First-principles data

formula & space group & system & method & D(E) averaged from about 0.4 eV below to about 0.4 eV above E$_F$ [states/eV per atom] \\
\hline
AlB2-type ScZn$_2$ & - & V$_{\mathrm{Zn}}^{0}$ defect, 36-atom supercell & vdW-DF2 & 0.774 \\
TiNbAl$_2$ & I$\bar{4}$m2, #119 & Ga$_{\mathrm{Al}}$ defect (site 1 of 2), substitution level 1/18 & r²SCAN & 0.603 \\